Computed values

When the gas-phase ion-pair formation e⁻ + TiCl3(SMe) → TiCl2(SMe)⁺ (rearranged) + Cl⁻ + e⁻ is calculated with r2SCAN-D4//ωB97X-D3(BJ) (remark: not checked against measurements), the thermochemical threshold energy at 0 K is 8.61 eV.
When the gas-phase dissociative ionization e⁻ + AlMe(OEt) → Al(OEt)⁺ + CH3 + 2 e⁻ is calculated with PBE0-D3(BJ)//ωB97X-D3(BJ) (remark: not checked against measurements), the thermochemical threshold energy at 0 K is 10.03 eV.